First-principles data

| compound | symmetry | system | method | remark | ΔEf [eV] |
|---|---|---|---|---|---|
| CsYO2 | P6_3/mmc | neutral O_i center, supercell size: 32 atoms, reference: pure elements | GGA-PBE | doubtful: it includes the strain energy of another functional's geometry | 1.07 |
| anhydrite (CaSO4) | Cmcm | neutral O vacancy (site 2 of 2), 36-atom cell, from the pure elements | SevenNet-0 (machine-learned potential) | - | 3.01 |
| InGaZnO4 | R3m | neutral F interstitial, 28-atom cell, from the pure elements | SevenNet-l3i5 (machine-learned potential) | - | -0.12 |
| GeSi3 | P3m1 | neutral H_i center, Si-rich case, periodic cell with 48 atoms | PET-OMat-S (machine-learned potential) | - | 1.26 |
| SnSi7 | P-43m | neutral Si_Sn center, Sn-rich case, periodic cell with 32 atoms | GGA-PBE | - | -0.71 |
| Hf4ZrSe9Te | P3m1 | neutral V_Se center (site 5 of 9), supercell size: 45 atoms, reference: pure elements | PBE+D3(BJ) | - | 3.21 |
| TaWMo2Se8 | Pmm2 | neutral W-on-Mo antisite (site 2 of 2), 24-atom cell, from the pure elements | optB88-vdW | doubtful: it includes the strain energy of another functional's geometry | 0.37 |
| palladium diarsenide | I4/mmm | neutral V_As center, As-rich case, periodic cell with 27 atoms | PBE+D3(BJ) | - | -0.01 |